Simulation summary

At the DFT-r2SCAN level, TcMoW2TaO15 (P-1) shows a bulk modulus B of 35 GPa.
At the DFT-r2SCAN level, Hf2PdN (P4/nmm) shows a bulk modulus B of 198 GPa.
According to DFT-r2SCAN, Al7Sc2NaC7 (P-6m2) has a bulk modulus B of 137 GPa.
According to r2SCAN+rVV10, Li2AgAsS4 (I-4) has a bulk modulus B of 41 GPa.
At the DFT-r2SCAN level, calcium ethanedioate (Pmna) shows a bulk modulus B of 52 GPa.
At the DFT-r2SCAN level, CaMgAl2Si2N6 (Pc) shows a bulk modulus B of 178 GPa.
At the DFT-PBEsol level, ReTiB3 (Cmcm) shows a bulk modulus B of 314 GPa.
At the DFT-r2SCAN level, ScH2I (P-3m1) shows a bulk modulus B of 30 GPa.
According to DFT-r2SCAN, Th2CeC6 (C2/c) has a bulk modulus B of 96 GPa.
According to DFT-r2SCAN, Ga3IrRu3Si2 (I4mm) has a bulk modulus B of 218 GPa.
At the DFT-r2SCAN level, Pt3Zr2Y3 (P6_3/mcm) shows a bulk modulus B of 100 GPa.
At the DFT-r2SCAN level, ScReC2 (R3m) shows a bulk modulus B of 282 GPa.
According to DFT-r2SCAN, W2MoZn (P4/nmm) has a bulk modulus B of 209 GPa.
At the DFT-PBEsol level, Zn23Pt8Ca (P4/mmm) shows a bulk modulus B of 142 GPa.
At the r2SCAN+U level, Na2Ca6Mn8Si15H3O45B (P1) shows a bulk modulus B of 91 GPa.
At the DFT-r2SCAN level, Cu2AgO4 (P2_1/c) shows a bulk modulus B of 80 GPa.